Computed values

At the hybrid DFT (HSE06) level, YTlSe2 in R-3m shows a theoretical electronic band gap of 1.8 eV.
According to r2SCAN+D4, AlGa$_{3}$Se$_{4}$ in C2 (remark: without LO-TO splitting) has a maximum zone-center phonon frequency (no LO-TO splitting) of 389 cm-1.
According to EAM (force field), L10 NiFe in P4/mmm (remark: without LO-TO splitting) has a maximum zone-center phonon frequency (no LO-TO splitting) of 512 cm-1.
According to PET-MAD-S 1.6 (machine-learned potential), BaIn$_{2}$Se$_{2}$Te$_{2}$ in Cccm has a formation energy from the elements of -1.1 eV per atom.
At the PET-OMAD-S (machine-learned potential) level, Zr$_{2}$Nb$_{2}$CN$_{3}$ in P4mm shows a V/N of 11 Å³ per atom.
According to PET-MAD-S 1.6 (machine-learned potential), TiNbWAl in P4mm (at 5 GPa) (remark: without LO-TO splitting) has a maximum zone-center phonon frequency (no LO-TO splitting) of 320 cm-1.
According to DFT (r2SCAN), Rb2NaInI4 in P2/m (+1.5% biaxial strain in the (100) plane, other dimensions held) (remark: without LO-TO splitting) has a maximum zone-center phonon frequency (no LO-TO splitting) of 107 cm-1.
At the hybrid DFT (HSE06) level, NiVF$_{6}$ in R-3 (on the lattice of NiWF6) shows a magnetization M of 0.4 μB/atom.
According to SG4, LiLuPdSn in F-43m (on the lattice of LiLuNiSn) (remark: without LO-TO splitting) has a maximum zone-center phonon frequency (no LO-TO splitting) of 391 cm-1.
According to MGGAC, MgCdZn$_{2}$Te$_{3}$Se in Cm has a hole effective mass (harmonic mean over directions) of 0.387 m_e.
At the DFT (r2SCAN) level, MgCdSTe in R3m (-1% biaxial strain in the (0001) plane) shows a V/N of 28 Å³ per atom.
At the PET-OMat-S (machine-learned potential) level, SrAgAsO$_{4}$ in Cmcm shows a B$_{0}$ of 74 GPa.
At the HSE06+BSE level, Zr$_{3}$TiO$_{8}$ in P-43m (-0.8% biaxial strain in the (001) plane) shows a binding energy of the first direct exciton of 0.590 eV, a lowest dipole-allowed exciton energy of 4.633 eV and a n$_{BSE}$(589 nm) of 2.358.
According to DFT-PBEsol, Fr2RbBiH3F3 in Fmm2 (remark: doubtful: the cell and its end members may not have kept one structure) has a Fr$_{2}$RbBiF$_{6}$–Fr$_{2}$RbBiH$_{6}$ mixing energy (Fm-3m endmembers as reference) of 10.50 meV/atom.
At the DFT-PBEsol level, Ca$_{2}$RhPt$_{3}$ in R-3m shows a V/N of 18 Å³ per atom.
At the DFT (r2SCAN) level, AgAuZnGeSe$_{4}$ in I-4 (remark: doubtful: the gap is so narrow that the bands may be crossed or inverted) shows a theoretical electronic band gap of 0.1 eV.
At the hybrid DFT (HSE06) level, NiAs-type IrSn in P6$_{3}$/mmc (+1.5% biaxial strain in the (11-20) plane, other dimensions held) (remark: without LO-TO splitting) shows a maximum zone-center phonon frequency (no LO-TO splitting) of 167 cm-1.
According to hybrid DFT (HSE06), Ca$_{3}$SiO in Imma (+2% biaxial strain in the (001) plane, other dimensions held) has an average distance from each atom to its closest neighbor of 2.534 Å, a shortest bond length from Ca to its first coordination sphere of 2.384 Å and a longest Ca–neighbour distance in the first coordination sphere of 2.410 Å.
At the DFT (LDA) level, MgHgS$_{2}$ in Pmn2$_{1}$ (remark: without LO-TO splitting) shows a maximum zone-center phonon frequency (no LO-TO splitting) of 352 cm-1.
At the vdW-DF level, In8SnPb in C2/m (-2.4% biaxial strain in the (010) plane) shows an electronic DOS in a window of about ±0.2 eV centered on the Fermi energy of 0.446 states/eV per atom.
Measurements on Al0.5Ga0.5Sb (alloy, F-43m) find a Knoop hardness of 335 kgf/mm² (polycrystal). According to PET-OMAD-S (machine-learned potential), GaAlSb2 in I-42d has a Hill-averaged shear modulus G$_{H}$ of 28.10 GPa, a Young's modulus (Voigt–Reuss–Hill average) of 70.59 GPa, an energy relative to the P-4m2 phase of -0.19 meV/atom, a Voigt-Reuss-Hill Poisson ratio ν$_{VRH}$ of 0.256, an estimated Vickers hardness (empirical correlation) of 4.243 GPa and a polycrystalline longitudinal elastic wave velocity v$_{l}$ of 4.182 km/s.
At the DFT-PBEsol level, In$_{3}$GaAl$_{2}$Sb$_{6}$ in P-4m2 shows a B$_{0}$ of 48 GPa.
According to AM05, zinc tungsten oxide (ZnWO$_{4}$) in P2/c (+2% uniaxial strain along [010]) has a theoretical electronic band gap of 2.8 eV.
According to DFT (r2SCAN), CsTaOBrCl$_{3}$ in P1 (remark: doubtful) has an effective mass of electrons of 2.75 m_e.
According to HSE12, Pt2SOTe2 in Cm has a theoretical electronic band gap of 0.0 eV.
At the DFT (r2SCAN) level, Co$_{2}$HfSi$_{2}$ in I4/mmm shows an electronic DOS in a window of about ±0.2 eV centered on the Fermi energy of 0.423 states/eV per atom, a polarization-averaged intraband plasma energy of 4.535 eV, a basal-plane Drude plasma energy ħω_p of 3.796 eV, a free-carrier plasma energy in the c direction of 5.735 eV, a directionally averaged resistivity–mean free path product of 12.66 10⁻¹⁶ Ω m² and a resistivity–mean free path product in the basal plane of 16.74 10⁻¹⁶ Ω m².
According to PET-OMat-S (machine-learned potential), PbCd$_{2}$Te$_{3}$ in Cc (remark: doubtful: it relaxed to a cell whose proportions differ from the given one's by over 8%) has a lowest ω$_{opt}$(Γ) (< 0 if imaginary) of 23.07 cm-1.
According to DFT (r2SCAN), HfSnO4 in Pmn21 has a B$_{0}$ of 206 GPa.
According to hybrid DFT (HSE06), Sr2Sc2Si2PN5 in P1 has a theoretical lowest direct bandgap of 3.366 eV.
According to hybrid DFT (HSE06), YGaGe2 in P4/mmm has a B$_{0}$ of 76 GPa.
At the DFT-PBEsol level, Sc$_{2}$Mn$_{3}$Ir in R-3m shows a formation energy from the elements of -0.4 eV per atom.
According to hybrid DFT (HSE06), Zn$_{2}$CdSe$_{3}$ in Cmc2$_{1}$ has a theoretical electronic band gap of 2.1 eV.